Simulation summary

With PET-OMat-S (machine-learned potential), we obtain for the (100) face of cuprostibite (dicopper antimonide) (thickness t = 8.1 Å) a surface energy per unit area of 0.87 J/m².
Calculations on the (010) face of ZrTa3C4 (P2_1/m, No. 11) (thickness t = 6.4 Å) with DFT-PBE yield a surface energy per unit area of 3.27 J/m².